Simulation summary

* RbTiPBr₂ (P6̄m2): DFT-r2SCAN electronic density of states near the Fermi level (within about 0.4 eV) 0.267 states/eV per atom
* Li3As (Pm-3m), (111) surface, 9.1 Å film: DFT-PBEsol nearest-neighbor distance averaged over all atoms 2.691 angstrom, geometric slab thickness excluding atomic radii 6.756 angstrom, minimum distance between any two atoms 2.682 angstrom
* HfZrSe2Te2 (Pm), sheet, 1 layer: DFT-PBE (remark: doubtful: the k-mesh, or the interpolation on it, may be too coarse) electronic density of states near the Fermi level (within about 0.2 eV) 0.201 states/eV per atom
* BN (Fmm2), 2D sheet, 1 layer: DFT (LDA) electron affinity 1.55 eV; vs experiment: BN (cubic, F-43m): electron affinity -0.3 eV